DFT results

MoSe2 (2H polytype, P63/mmc) containing 6.7×10²⁰ Sb atoms per cm³ on 2.08% of its Se lattice sites, layered bulk, neutral dopants in a periodic supercell, undoped r2SCAN+rVV10 lattice parameters, without SOC by r²SCAN on r²SCAN+rVV10 geometries (remark: not checked against measurements) => energy of the conduction valley at 0.25 of the way from K to H relative to the band edge (undoped host) 0.179 eV, change on doping in the energy of the conduction valley at 0.25 of the way from K to H relative to the band edge 0.016 eV, depth of the valence valley at K below the valence band edge (undoped host) 0.323 eV, change on doping in the depth of the valence valley at K below the valence band edge -0.104 eV
2H-MoSe2 (P63/mmc) with Te on 1% of the Se sites (3.2×10²⁰ cm⁻³), bulk layered crystal, periodic array of neutral dopants, at the undoped r2SCAN+rVV10 lattice, no spin-orbit coupling by LAK on r²SCAN+rVV10 geometries (remark: not checked against measurements) => energy of the conduction valley at 0.25 of the way from K to H relative to the band edge (undoped host) 0.172 eV, change on doping in the energy of the conduction valley at 0.25 of the way from K to H relative to the band edge 0.011 eV, depth of the valence valley at K below the valence band edge (undoped host) 0.315 eV, change on doping in the depth of the valence valley at K below the valence band edge -0.005 eV